We ran r2SCAN on Au4Sn2Sb (P2_1/m) and found that its Au 5d PDOS at EF (states/eV/Au atom) is 0.12, its Sn 5s PDOS at EF (states/eV/Sn atom) is 0.067, its Sn 5p PDOS at EF (states/eV/Sn atom) is 0.59, its Sb 5s PDOS at EF (states/eV/Sb atom) is 0.053 and its Sb 5p PDOS at EF (states/eV/Sb atom) is 0.58. When Ni2PdPt (P4/mmm) is calculated with r2SCAN, the average volume of nickel atoms by Bader partitioning is 10.3 Å3, the average volume of palladium atoms by Bader partitioning is 14.4 Å3 and the average volume of platinum atoms by Bader partitioning is 17.0 Å3.